DFT results

Zr3Sc3Rh4In6 in Amm2, at 16 GPa / SCAN+rVV10 / electronic DOS in a window of about ±0.4 eV centered on the Fermi energy: 0.495 states/eV per atom
YScN2 in C2, biaxially strained by +1% in the (010) plane / MACE-MPA-0+D3(BJ) (machine-learned potential) / mean atomic volume: 13.1 A^3/atom
V2TiReS8 in Pmm2 / PBEsol+DMFT / largest screened d-shell local moment in the paramagnetic phase: 0.658 μ_B / maximum instantaneous local moment of a d shell: 1.835 μ_B / quasi-particle mass in units of the bare band mass: 1.546
Y3ScGa2Se6 in Cm, biaxially strained by -0.8% in the (100) plane / HSE06 / calculated E_gap: 0.00 eV
V6CrRu in Cmmm, at p = 10 GPa / SevenNet-l3i5 (machine-learned potential) / mean atomic volume: 12.7 A^3/atom
VHf2Se6 in P-31m / r²SCAN+rVV10 / crystallographic density Dx: 6.871 g/cc / mean distance to the closest neighbouring atom: 2.582 Å / cell length a: 6.336 Å / c: 6.129 Å / mean distance between the hafnium site and the 6 closest atoms: 2.648 Å
In3Al2P5 in R3m, biaxially strained by -2% in the (11-20) plane / r2SCAN / mh* (harmonic average over directions): 0.293 m_0 / strain energy per atom: 9.277 meV atom⁻¹ / ⟨σ∥⟩ (tension positive): -3.168 GPa
ScCuS2 in R-3m / revTPSS / average electron effective mass: 0.68 m_0
GeO2 in I41/amd / r2SCAN (remark: doubtful: two programs disagree under PBEsol) / ΔHf: -1.74 eV per atom; vs lab value: GeO2 (phase not stated): formation enthalpy = -131.7 kcal/mol (298 K)
Ag3AlGa2S6 in P31m, P31m site ordering, fraction of unlike pairs = 33% / PBEsol / ΔHf: -0.52 eV per atom
RbLaV2O6 in Fm-3m / WC (remark: doubtful: it includes the strain energy of another functional's geometry) / ΔHf: -2.66 eV per atom
NaIrS2 in P-3m1 / HISS / average electron effective mass: 0.41 m_0
BaIrO2 in Cmcm, biaxially strained by -1% in the (010) plane / rVV10+SOC / electronic DOS in a window of about ±0.2 eV centered on the Fermi energy: 0.396 states/eV per atom
PbMgSn2Se4 in Cmmm / r2SCAN / ΔHf: -0.71 eV per atom
HfSnSeTe3 in Pm / r²SCAN+rVV10 / electronic DOS in a window of about ±0.2 eV centered on the Fermi energy: 0.225 states/eV per atom / VRH shear modulus G: 13.07 GPa / E_Hill: 33.29 GPa / νH: 0.274
CuCo3Au3In3 in P3m1 / PET-OMat-S (machine-learned potential) (remark: without LO-TO splitting) / highest Γ-point phonon frequency: 218 cm-1
TeSe3O in P1, +1.5% uniaxial strain parallel to [010] / PBEsol (remark: doubtful) / mh* (harmonic average over directions): 0.742 m_0
Zr3PdNiCuAl3 in P-6 / MACE-MPA-0 (machine-learned potential) / mean atomic volume: 16.9 A^3/atom
SmS2 in P21/c / PET-OMat-S (machine-learned potential) / mean atomic volume: 21.3 A^3/atom
Ge3Bi2Se6 in R3m, at p = 2 GPa / r²SCAN+rVV10 / electronic DOS in a window of about ±0.4 eV centered on the Fermi energy: 0.183 states/eV per atom
Cu3AgO4 in Cmmm / MACE-MPA-0 (machine-learned potential) / K0: 120 GPa
Ga3Al2As2Sb3 in I-4m2 / PBEsol / cell length a: 4.217 Å / c: 29.64 Å / crystallographic density Dx: 4.904 g/cc / mean distance to the closest neighbouring atom: 2.551 Å
Fe5Pt6Pd in Cmmm, non-spin-polarized / GAM / electronic DOS in a window of about ±0.4 eV centered on the Fermi energy: 2.037 states/eV per atom
PbSi6C3Ge4 in Imm2 / LDA (remark: doubtful: it includes the strain energy of another functional's geometry) / ΔHf: 0.36 eV per atom